formula, symmetry, case, method, remark, result
CaMg8Y3, "P3m1, trigonal", "neutral carbon interstitial (C_i), 36-atom cell, from the pure elements", OFR2, doubtful: it includes the strain energy of another functional's geometry, E_form 0.46 eV
AuIn3SnSb, "Pmm2, orthorhombic", "germanium-on-tin substitution (GeSn), 1 in 4", r2SCAN, -, density of states within about 0.4 eV of the Fermi energy 0.461 states/eV per atom
Mg7Sn (100) surface, "I4/mmm, tetragonal", 6.7 Å film, r2SCAN, -, work function 3.69 eV
CaAuAgIn, "F-43m, cubic", -, SG4, without LO-TO splitting, highest Γ-point phonon frequency 209 cm^-1
γ-TaNO, -, -, PBEsol, -, enthalpy of formation -2.00 eV per atom
Co4Pd2Ni (11-20) surface, "R3m, rhombohedral", 5.1 Å film, PBEsol, -, ⟨dNN⟩ 2.371 Å; z_max − z_min of the slab's atomic positions 4.237 Å; shortest interatomic distance 2.291 Å
Mg2HfZr3N6, "C2/m, monoclinic", -, SevenNet-0 (machine-learned potential), -, wavenumber of the lowest-lying optical phonon at the Brillouin zone centre (negative if imaginary) 101.8 cm^-1
Pd3Te2, Cmcm, "Cd substituting for Pd (9-fold site), 5.56% Cd", r2SCAN, -, unit cell dimension a 3.941 Å; cell length b 12.83 Å; unit-cell parameter c 7.983 Å; mean dopant-site bond length (CN = 9) 2.962 Å; atomic volume change ΔΩ/Ω0 1.768 %
cubic SrTiO3, Pm-3m, "Ba substituting for Sr, 1 in 8", PBEsol, -, substitution energy E_sub 0.17 eV
Ba2AgIn2, C2/m, "(010) surface, 5.2 Å film", PBEsol, -, surface energy 0.60 J/m²
Ti3Sb (111) surface, "Pm-3m, cubic", 4.7 Å film, LDA (VWN)+SOC, -, density of states within about 0.2 eV of the Fermi energy 1.620 states/eV per atom
UO2F2, "R-3m, rhombohedral", "2D sheet, 3 layers", r2SCAN+rVV10+SOC, -, hole eff. mass (directional harmonic avg.) 3.809 m_e